DFT results

Calculations on the reaction Me-amd* + HI* → HMe-amd* + I* on Ru(0001) (HMe-amd: N,N'-dimethylacetamidine, Me-amd: N,N'-dimethylacetamidinate) with RPBE//rev-vdW-DF2 yield an E_act vs. separately adsorbed reactants of 0.55 eV.